First-principles data

With rev-vdW-DF2//r2SCAN+rVV10, we obtain for the etch step (*O)2SiF2 + CF3(g) → (*O)SiF2• + *OCF3 (CF3• breaking the Si-O back bond, from the O side; once the site has reacted with 1 HF) on α-cristobalite SiO2(101) with 4.9 F per nm² (1.63 nm² cell) (remark: not checked against measurements) a reactant adsorption energy (negative if bound) of -0.16 eV and a reaction energy at the most favourable site found (product relative to separated reactants) of 1.26 eV.
With HSE06-D3(BJ)//r2SCAN+rVV10 with a CCSD(T) cluster correction, we obtain for the etch step (*Si)3Si(CH3) + HCl(g) → (*Si)2SiCl(CH3) + *SiH (HCl breaking the Si-Si back bond) on H-Si(111) surface with each top Si atom singly terminated (in-plane cell area of 1.15 nm²) (remark: not checked against measurements) a reactant adsorption energy (negative if bound) of -0.15 eV and an energy of the product state with respect to the non-interacting reactants of 0.28 eV.
With HSE06-D3(BJ)//r2SCAN+rVV10, we obtain for the reaction GeH3Cl(g) → GeH3* + Cl* (dissociative adsorption) at two bonded surface atoms (bare Ge and bare Ge) on H-covered Ge(110) surface, apart from the reacting sites (surface supercell of 1.36 nm²) (remark: not checked against measurements) an adsorption energy before reaction (negative if bound) of -0.56 eV and an overall reaction energy, from the separated reactants to the product of -2.16 eV.
With rev-vdW-DF2//r2SCAN+rVV10, we obtain for the etch step *AlF + *O + HCl(g) → *AlF-Cl + *O-H (HCl splitting its H-Cl bond) on fluorine-terminated α-phase Al2O3(1-102), terminal F 8.2 nm⁻², bridging F 8.2 nm⁻² (at a site with one Al that starts bonded to O at 1.83, O at 1.85, O at 1.88, O at 1.94, O at 2.00 and F at 1.93 Å, 1.22 nm² cell) (remark: not checked against measurements; the surface is metastable, as it has a lower form) a reactant adsorption energy (negative if bound) of -0.28 eV.
Calculations on the etch step (*C)3CF + F(g) → (*C)2CF2 + *C• (F• breaking the C-C back bond) on diamond(111) with every top-layer C capped by a single F (cell area 0.88 nm²) with HSE06-D3(BJ)//r2SCAN+rVV10 (remark: not checked against measurements) yield an adsorption energy before reaction (negative if bound) of -0.03 eV.
Calculations on the reaction AsH3(g) + Cl* → AsH2* + HCl(g) (exchange with a surface group; the molecule's H atom bonds to the surface group's Cl atom, and the rest of the molecule stays on the surface) at a surface Ga atom on otherwise clean GaAs(001)-c(4×4)α (a neighbouring As bears H, the dimer is the middle one of its block, 1.28 nm² cell) with r2SCAN+rVV10 (remark: not checked against measurements) yield an adsorption energy before reaction (negative if bound) of -0.68 eV, a reaction energy with both reactants and products at infinite separation of 0.46 eV and an E_rxn with the gaseous product still adsorbed, relative to the separated reactants of 0.65 eV.
With r2SCAN+rVV10, we obtain for the reaction SiH3(NiPr2) → SiH3* + NiPr2* (dissociative adsorption) on adsorbate-free Ta(110) (surface supercell of 1.23 nm²) (remark: not checked against measurements) an adsorption energy before reaction (negative if bound) of -2.97 eV and a reaction energy relative to the separated reactants, product at the best site found of -3.60 eV.
Calculations on the reaction SiH4(g) + NH2* → NH(SiH3)* + H2(g) (exchange with a surface group; the molecule's Si atom gives one of its own H atoms to the leaving group, and takes the surface's) at a surface Ga atom on otherwise clean (10-10)-oriented GaN surface (neighbouring N site occupied by H, cell area 1.32 nm²) with HSE06-D3(BJ)//r2SCAN+rVV10 (remark: not checked against measurements; the reference surface relaxed to a lower form; the surface rearranged as it relaxed) yield an adsorption energy before reaction (negative if bound) of -0.69 eV.
Calculations on the reaction N-H* + Al(OiPr)3 → N-Al(OiPr)2* + iPrOH (first ligand exchange) on β-Si3N4(0001) with 6.0 NH2 and 6.0 NH per nm² (1.50 nm² cell) with rev-vdW-DF2//r2SCAN+rVV10 (remark: not checked against measurements) yield a reactant adsorption energy (negative if bound) of -2.13 eV, an E_rxn (non-interacting reactants to non-interacting products) of 0.01 eV, a final-state energy with the by-product desorbed, referenced to the isolated reactants (best site found) of -1.07 eV, a net energy change for adsorption plus surface reaction, starting from separated reactants and excluding product desorption of -1.40 eV and an energy cost of releasing the product molecule from the surface into the gas phase of 1.41 eV.
Calculations on the reaction GeCl4(g) + H* → GeCl3* + HCl(g) (exchange with a surface group; the two bonds swap partners) at a surface Ge atom next to Ge on H-covered Si(001)-2×1 (2.36 nm² cell) with rev-vdW-DF2//r2SCAN+rVV10 (remark: not checked against measurements) yield a reactant adsorption energy (negative if bound) of -0.34 eV and an E_rxn (non-interacting reactants to non-interacting products) of -0.54 eV.
With RPBE//r2SCAN+rVV10, we obtain for the ligand transfer F* + Al(NMe2)3 → NMe2* + AlF(NMe2)2, which hands NMe2 to a top Li atom (originally bonded to 5 F) on LiF(100) (1.18 nm² cell) (remark: not checked against measurements) an adsorption energy before reaction (negative if bound) of 0.20 eV and a ΔE_rxn (separated reactants → separated products, lowest-energy surface configuration found) of 1.87 eV.
Calculations on the reaction O-Ta(NtBu)(NEt2)2* + H2O → O-Ta(NtBu)(NEt2)(OH)* + HNEt2 (co-reactant's ligand exchange; following O-H* + Ta(NtBu)(NEt2)3 → O-Ta(NtBu)(NEt2)2* + HNEt2; the grafted Ta is bonded to one O and one OH of the surface) on hydroxylated hexagonal-phase La2O3 (0001) (OH coverage = 10.0 nm⁻²) (surface supercell of 1.20 nm²) with rev-vdW-DF2//r2SCAN+rVV10 (remark: not checked against measurements) yield an adsorption energy before reaction (negative if bound) of -0.75 eV, a reaction energy with both reactants and products at infinite separation of -0.39 eV, a best-site reaction energy including product desorption, from separated reactants to separated products (best of the sites found) of -0.59 eV, an E_rxn with the gaseous product still adsorbed, relative to the separated reactants of -0.79 eV and an E_des (product) of 0.40 eV.
Calculations on the reaction Si2H6(g) → SiH3* + SiH3* (dissociative adsorption; SiH3 goes to the In atom and SiH3 to the P atom) at two top atoms that face each other across a trough (bare In and bare P) on bare (110) face of InP (simulation cell of area 1.47 nm²) with HSE06-D3(BJ)//r2SCAN+rVV10 (remark: not checked against measurements) yield a reactant adsorption energy (negative if bound) of -0.81 eV and a ΔE from reactants at infinite separation to product of -0.86 eV.
With r2SCAN+rVV10, we obtain for the etch step CCl4(g) → CCl3 (near the surface, with no covalent bond to it) + Cl (on 1 Sn), where the CCl3 is held as a cation (CCl4 breaking its C-Cl bond) on bare (110) surface of rutile SnO2 (in-plane cell area of 1.29 nm²) (remark: not checked against measurements; sensitive to the slab's thickness) a reactant adsorption energy (negative if bound) of -0.96 eV.
With RPBE//r2SCAN+rVV10, we obtain for the etch step *Y + *OH + HF(g) → *Y-F + H2O(g) (HF turning OH into H2O; once the site has reacted with 1 HF) on bixbyite-structured Y2O3 (111) surface without adsorbates (in-plane cell area of 1.94 nm²) (remark: not checked against measurements) a reactant adsorption energy (negative if bound) of -0.76 eV, an E_rxn (non-interacting products minus non-interacting reactants) of -0.62 eV, an energy of reaction from infinitely separated reactants to surface-bound products prior to desorption of -1.02 eV and an energy required to desorb the volatile reaction product of 0.41 eV.
With r2SCAN+rVV10, we obtain for the reaction O-H* + WF6 → O-WF5* + HF (first ligand exchange) on AlN(10-10) with adsorbed OH (one per top Al) and H (one per top N) (surface supercell of 0.93 nm²) (remark: not checked against measurements; other bonds change too) an adsorption energy before reaction (negative if bound) of -1.26 eV.